With r2SCAN+SOC, we obtain for Al4GePt (P4/mmm, No. 123) a computed band-gap energy of 0.0 eV.
Calculations on Cr2HfN4V (R3m, No. 160) with r²SCAN (remark: doubtful) yield a total magnetic moment per atom of 0.4 Bohr magnetons per atom.
Calculations on MoSe6TaTi (P3m1, No. 156) with PBEsol+DMFT yield a largest local d moment surviving at long times in the paramagnet of 0.190 μ_B, a maximum equal-time d-shell moment of 1.846 μ_B and a quasiparticle mass renormalization of 1.078.
Calculations on La3TaS7 (Cmcm) (+2% biaxial strain in the (001) plane) with M06-2X yield a computed direct gap Eg,dir of 4.424 eV.